Computed values

Crystal & Space group & Case & Functional & Remark & Result \\
\hline
magnesium zinc sulfide MgZnS$_{2}$ & I$\bar{4}$2d & (110) facet, 7.8 Å film & BLYP & - & CBM depth below vacuum 2.8 eV \\
chromium vanadium molybdenum oxide CrV$_{2}$MoO$_{6}$ & R3 & - & SOGGA & not the ground state; doubtful & largest atomic spin magnetic moment 2.600 μ_B \\
Zn$_{2}$SnGeAs$_{4}$ & I$\bar{4}$ & (100) facet, 11.5 Å film & BEEF-vdW & doubtful: it includes the strain energy of another functional's geometry & surface energy per unit area 0.7 J/m² \\
SnGe$_{4}$Si & P1 & neutral Ge$_{\mathrm{Si}}$ center (next to 2 Ge and 2 Sn), 24-atom cell, from the pure elements & SCAN & doubtful: it includes the strain energy of another functional's geometry & defect formation energy -0.1 eV \\